Simulation summary

* Y2MgIr4Ga3 (P-4m2): r2SCAN meta-GGA wavelength (dip in reflectance) 490 nm, reflectance (dip in reflectance) 52 %
* Fe6RhPt (P4/mmm): r2SCAN meta-GGA wavelength (dip in reflectance) 420 nm, reflectance (dip in reflectance) 51 %
* La2RuPt3Si4 (P-4m2): r2SCAN meta-GGA wavelength (dip in reflectance) 460 nm, reflectance (dip in reflectance) 43 %
* Au5Zn4Ga (P4/mmm): r2SCAN meta-GGA wavelength (dip in reflectance) 510 nm, reflectance (dip in reflectance) 72 %
* Sc2BiSe (R-3m): r2SCAN meta-GGA wavelength (dip in reflectance) 690 nm, reflectance (dip in reflectance) 37 %
* Mg2CoB6 (Pbam): r2SCAN meta-GGA wavelength (dip in reflectance) 420 nm, reflectance (dip in reflectance) 39 %
* OsB2 (P63/mmc): r2SCAN meta-GGA wavelength (dip in reflectance) 660 nm, reflectance (dip in reflectance) 41 %
* ScZrIrPt (F-43m): r2SCAN meta-GGA wavelength (dip in reflectance) 460 nm, reflectance (dip in reflectance) 26 %
* Mg2RhSi (P63/mmc): r2SCAN meta-GGA wavelength (dip in reflectance) 650 nm, reflectance (dip in reflectance) 51 %
* MgPtCuZn (I-4m2): r2SCAN meta-GGA wavelength (dip in reflectance) 460 nm, reflectance (dip in reflectance) 42 %
* cubic sodium tungsten bronze (NaWO3): r2SCAN+U wavelength (dip in reflectance) 430 nm, reflectance (dip in reflectance) 1 %
* MgZr2Rh4Zn (R-3m): r2SCAN meta-GGA wavelength (dip in reflectance) 580 nm, reflectance (dip in reflectance) 34 %
* CaSc3Au4 (R-3m): r2SCAN meta-GGA wavelength (dip in reflectance) 510 nm, reflectance (dip in reflectance) 30 %
* MnCu2Zn (Fm-3m): r2SCAN meta-GGA wavelength (dip in reflectance) 440 nm, reflectance (dip in reflectance) 31 %
* Ba6Ag5Bi (Immm): r2SCAN meta-GGA wavelength (dip in reflectance) 550 nm, reflectance (dip in reflectance) 37 %
* LaNiIn (P-62m): r2SCAN meta-GGA wavelength (dip in reflectance) 520 nm, reflectance (dip in reflectance) 51 %